crystal	space group	system	functional	remark	result
La3 Sb1	Pm-3m	-	r²SCAN	-	mean atomic volume 31 Å3/atom
Hf1 Nb2 S8 Sn1	P2/m	neutral Nb monovacancy (site 1 of 2), 24-atom host supercell, chemical potentials taken from the elemental phases	rev-vdW-DF2	doubtful: it includes the strain energy of another functional's geometry	formation energy E_f 4.5 eV
Hf1 Mo1 O6 Zr1	P1	-	revM11	-	calculated bandgap energy 7.5 eV
ordered PtS0.4Se0.6Te	P3m1	neutral Se-on-Pt antisite defect (site 2 of 5), 60-atom supercell	r2SCAN+D3(BJ)	-	average DOS within approximately ±0.4 eV of the Fermi level 0.281 states/eV per atom
C1 Ga1 V2	P6_3/mmc	Nb dopant on a vanadium site, substitution level 1/16	r2SCAN+rVV10	-	average DOS within approximately ±0.4 eV of the Fermi level 0.548 states/eV per atom
Mg3Y3RhAgCu	P3	-	r²SCAN	-	average DOS within approximately ±0.4 eV of the Fermi level 0.729 states/eV per atom
Sn1 V1 (10-11) surface	P6/mmm	7.6 Å thick film	PBEsol	-	WF 4.4 eV
GeO2 (germanium oxide)	Pnma	(1 0 0) surface plane, 4.8 Å thick film	PBEsol+D3	doubtful: it includes the strain energy of another functional's geometry	surface energy per unit area 1.0 J m-2
Ni1 Pd9 Sn2	P4/mmm	-	PBEsol	not the ground state; doubtful	elastic tensor component C33 226.4 GPa; elastic tensor component C44 81.44 GPa; Poisson's ratio (Voigt–Reuss–Hill average) 0.373
La5 Nb2 O12	C2/m	-	r²SCAN	-	calculated bandgap energy 0.0 eV
Al4 Fe1 Os1	Pmc2_1	-	r2SCAN+rVV10	doubtful: it includes the strain energy of another functional's geometry	formation energy from the elements -0.3 eV atom⁻¹
In1 N4 Sc2 Y1	Imma	-	PBEsol	-	mean atomic volume 12 Å3/atom
Al1 Ba1 Ga1 Te4 (1 0 0) surface	P4/nbm	16.8 Å thick film	rev-vdW-DF2	-	calculated Eg^dir 1.312 eV
Al2 Ti1	I4/mmm	Pb dopant on an Al site, substitution level 1/18	r²SCAN	-	average DOS within approximately ±0.4 eV of the Fermi level 0.546 states/eV per atom
CdZnIn4O8	R3m	-	DD-r2SCANH	-	calculated maximum bandgap in the neighbourhood of the Fermi energy 2.851 eV; calculated HOMO-LUMO energy gap ΔEHL 2.851 eV
9R-barium ruthenium trioxide	-	Se dopant on a Ru site (site 1 of 2), substitution level 1/6	r²SCAN	-	lattice constant a 5.744 Å; c 22.24 Å; average distance from the dopant site to its 6 nearest neighbors 2.044 Å; relative variation of the volume per atom 2.740 %
Hf1 N2 O1 Zr1	I4mm	-	MACE-MPA-0 (machine-learned potential)	-	bulk modulus 128 GPa
Ga4AlAs4Sb	R3m	Zn substituting for Al, 1 in 4	PBEsol	-	ΔE_sub 0.7 eV
Fe2Al	I41/amd	-	PBEsol	-	mean atomic volume 12 Å3/atom
ordered Cs0.5Rb0.5Au (1 1 0) surface	Amm2	12.1 Å thick film	HSEsol+SOC	-	E_vac − E_VBM 3.0 eV
In1 Y2 Zn1	Fm-3m	-	HSE06	-	average DOS within approximately ±0.4 eV of the Fermi level 0.519 states/eV per atom
Al1 Cu1 Ni1 Ti1	Imm2	-	r²SCAN	-	calculated bandgap energy 0.0 eV
Ce1 Ir2 Sn2 (1 0 0) surface	P4/nmm	6.6 Å thick film	PBEsol	-	surface energy per unit area 1.3 J m-2
InSn3	P63/mmc	(0001) surface, 8.2 Å film	r²SCAN	-	surface energy per unit area 0.4 J m-2